DFT results

- Si-doped Σ13 (431)[-111] symmetric tilt grain boundary in fcc Cu, most stable site, one solute atom per 0.98 nm²: r2SCAN shortest Si-Cu distance from the solute 2.25 Å, Bader charge on the Si solute atom 0.23 e, silicon solute atomic volume from Voronoi analysis 11.0 Å³